| Compound | Space group | System | Functional | Remark | Result |
|---|---|---|---|---|---|
| β-molybdenum monoboride | - | (010) slab | RPBE | - | adsorption energy of H by RPBE -0.11 eV |
| cesium zinc oxide Cs2ZnO2 | No. 139 | - | r2SCAN meta-GGA | - | net magnetic moment 0.0 μB per atom |
| niobium oxide diiodide | No. 5 | - | r2SCAN+rVV10 | - | density 5.55 g/cm³; energy above competing phases -34 meV/atom; cohesive energy 4.60 eV/atom |
| SrCdOS | No. 186 | - | r2SCAN meta-GGA | - | density 4.77 g/cm³; energy above competing phases -18 meV/atom; cohesive energy 4.08 eV/atom |
| rubidium barium nickel arsenide RbBaNi4As4 | No. 123 | (001) slab, non-spin-polarized | DFT (PBE) | - | work function 1.1 eV |
| SmNi2Sb2 | P4/nmm | (100) surface | r2SCAN meta-GGA | on (100), nearest to Ni | energy of CH4's fragments side by side in r2SCAN 0.47 eV |
| lithium lead fluoride LiPbF3 | No. 221 | - | r2SCAN, of the electrons alone | - | refractive index 1.871; birefringence 0.000 |
| barium scandium tin selenide BaScSnSe | No. 63 | (010) slab | r2SCAN meta-GGA | - | surface energy 0.3 J/m² |